Calculated properties

Mn3Co2 (space group C2/c) / DFT (PBEsol) / formation energy from the elements -0.05 eV atom⁻¹
Ta2Mn3Au (space group P63/mmc) / DFT (r2SCAN) (remark: doubtful: a missing or small moment may come from starting with too little spin, or none) / formation energy from the elements 0.11 eV atom⁻¹